First-principles data

rhombohedral Co<sub>3</sub>Ge<sub>2</sub>SeS (R3m) by r²SCAN (remark: doubtful: it includes the strain energy of another functional's geometry) -> formation energy from the elements -0.08 eV per atom
rhombohedral Sb<sub>2</sub>Se<sub>2</sub>Te (R-3m), Sn replacing Sb, under +3% of biaxial strain in the (0001) plane (on the ordered crystal's own axes), 1 in 14 by r²SCAN (remark: doubtful: it includes the strain energy of another functional's geometry) -> ΔE<sub>sub</sub> -0.12 eV
trigonal Ga<sub>3</sub>Al<sub>2</sub>InN<sub>6</sub> (P31m) by HSE06@PBE -> computed E<sub>gap</sub> 3.35 eV
monoclinic Ru<sub>2</sub>GeSi (P2<sub>1</sub>) by PBEsol -> minimum atomic pair distance r<sub>min</sub> 2.395 Å